First-principles data

## OsCsF6 [R-3m, #166], uniaxial strain ε = +1% along [1-100]
rVV10 results
total magnetic moment per atom: 0.38 μB/atom

## orthorhombic SiSe2
r2SCAN+D3(BJ) results
longest Si–X distance (X = first-shell neighbor): 2.281 Å

## MgFePd6 [P4/mmm]
PET-OMat-S (machine-learned potential) results
remark: without LO-TO splitting
highest optical phonon frequency at Γ: 247 cm-1

## AgPt5 [P4/mmm, #123]
LDA results
near-Fermi-level density of states (DOS, window half-width ≈ 0.2 eV): 1.391 states/eV per atom

## Ni2SrO6 [P-31m, #162]
HSE06 results
maximum local spin moment: 0.334 μB

## AgCeCa2S4 [P2/m, #10]
MACE-MPA-0 (machine-learned potential) results
Voigt–Reuss–Hill shear modulus: 25.00 GPa
polycrystalline Young's modulus (Hill): 64.58 GPa
Hill-averaged Poisson ratio: 0.292
aggregate compressional wave velocity V_P: 4.555 km/s
v_t (polycrystal): 2.470 km/s
θ_D from elastic constants: 288.0 K

## PtY2 [Pnma, #62], +1% equibiaxial strain in (100)
PBEsol results
near-Fermi-level density of states (DOS, window half-width ≈ 0.4 eV): 0.927 states/eV per atom
strain-induced change in total energy: 1.489 meV per atom
mean biaxial stress (tension positive): 1.150 GPa

## Ni9AlSn2 [P4/mmm]
PET-OMat-S (machine-learned potential) results
mean atomic volume: 12.4 Å^3/atom

## PbHg2ZnTe4 [R3m]
HSE06 results
formation energy from the elements: -0.32 eV atom⁻¹

## ordered In0.75Al0.25Sb [Amm2, #38]
PET-OMAD-S (machine-learned potential) results
mean atomic volume: 33.1 Å^3/atom

## Lu2Pd5PtSi [Cm]
r2SCAN results
average of the 15 shortest interatomic distances from the Lu site: 3.136 Å

## CoCsS2 [R3m, #160], in the CsIrS2 lattice
PBEsol results
single-crystal elastic constant C13: 19.64 GPa
single-crystal elastic constant C33: 94.66 GPa
single-crystal elastic constant C44: 27.00 GPa
Hill-averaged Poisson ratio: 0.210
aggregate compressional wave velocity V_P: 4.225 km/s
v_t (polycrystal): 2.560 km/s

## Hg2Cd2STe3 [P3m1, #156], -0.5% equibiaxial strain in (0001)
SevenNet-0 (machine-learned potential) results
strain-induced change in total energy: 0.272 meV per atom
mean biaxial stress (tension positive): -0.254 GPa

## Al5N3PAs [Imm2, #44], +1% (010) biaxial strain, out-of-plane dimension fixed
OFR2 results
calculated VBM–CBM gap: 0.00 eV

## L12 Pd3V, +1% (001) biaxial strain, out-of-plane dimension fixed
r2SCAN-L results
remark: doubtful
⟨v_F⟩: 2.525 10⁵ m/s

## CrTi4N4 [I4/m, #87], +1.2% equibiaxial strain in (001)
HSE06 results
calculated VBM–CBM gap: 0.00 eV

## Pb2Ti2O5 [Pmmm]
PBEsol+DMFT results
remark: doubtful: differences from other cells or methods may come from unequal k-meshes, smearings or other settings
long-time d-shell moment in the paramagnet (maximum over sites): 0.110 μB
maximum instantaneous local moment of a d shell: 1.269 μB
quasiparticle mass renormalization: 1.081

## NpSO5, two-dimensional crystal, biaxial in-plane strain ε = +3.6%
HSE06 results
maximum local spin moment: 1.107 μB

## CuPt-ordered InP0.5As0.5
GFN1-xTB (tight binding) results
B_0: 60 GPa

## CrSe [P63/mmc, #194]
MS0 results
formation energy from the elements: -0.47 eV atom⁻¹

## WSi [P213, #198], uniaxial strain ε = +4.5% along [111]
PET-MAD-S 1.6 (machine-learned potential) results
mean atomic volume: 14.5 Å^3/atom

## CdHg3S3Se [Amm2]
LAK results
mean atomic volume: 28.3 Å^3/atom

## CuNi5Ge2 [R-3m, #166]
r2SCAN results
near-Fermi-level density of states (DOS, window half-width ≈ 0.2 eV): 0.602 states/eV per atom

## BiSc2S [R-3m, #166]
r2SCAN results
near-Fermi-level density of states (DOS, window half-width ≈ 0.2 eV): 0.497 states/eV per atom
⟨v_F⟩: 4.493 10⁵ m/s

## Fe2TaAl5Ti [Cm, #8]
r2SCAN results
average of the 8 shortest interatomic distances from the Fe site: 2.567 Å

## Ga2CS [P-4m2, #115]
PBEsol results
electron effective mass: 0.27 m0

## NbRuFeIn [F-43m], +3% biaxial strain in the (001) plane, other dimensions held
r2SCAN results
strain-induced change in total energy: 39.17 meV per atom
mean biaxial stress (tension positive): 12.89 GPa

## RhSbS [Pmn21]
WC results
near-Fermi-level density of states (DOS, window half-width ≈ 0.2 eV): 0.051 states/eV per atom

## Ni2AgCu5 [I4/mmm, #139]
SevenNet-l3i5 (machine-learned potential) results
mean atomic volume: 12.3 Å^3/atom

## Ru4Mn2SiGe [P4/mmm, #123], in the Mn2Co4SiGe lattice
r2SCAN results
calculated VBM–CBM gap: 0.00 eV

## SiO2 [P21, #4]
r2SCAN results
remark: doubtful
m_h* (harmonic average over directions): 2.634 m0

## chalcopyrite MgSiN2, -1.2% equibiaxial strain in (001)
HSE06@PBE results
calculated VBM–CBM gap: 4.75 eV
lab value: unstrained MgSiN2 (Pna21): band gap = 5.6 eV (X-ray emission and absorption)